DFT results

With HSE06 ΔSCF on r²SCAN+rVV10 geometries, we obtain for a surface O atom (bonded to H and Si, and to Hf of the adsorbate; level with the adsorbate-free surface's top heavy atom) beside the adsorbed product of the step O-HfCl3* + N2H4 → O-HfCl2(NHNH2)* + HCl (earlier: HfCl4 binds at O-H and loses Cl as HCl) on low-cristobalite SiO2 (101) facet terminated by single silanols at 4.9/nm² (adsorption density 0.61 nm⁻²) (remark: its lab check passed, but had no case like this; the product may have lower forms) an O 1s core-electron binding energy (CEBE) from the adsorbate-free substrate's vacuum level on a scale anchored to one measured line of 539.39 eV and an E_B(O 1s) − E_B(substrate O 1s) of 1.44 eV.